Computed values

With DFT-r2SCAN, we obtain for V6O7 (R-3) a largest atom-resolved magnetic moment of 1.87 μ_B, a magnetization of 0.00 T and an E(lowest non-FM order) − E(FM) of -283 meV per magnetic atom.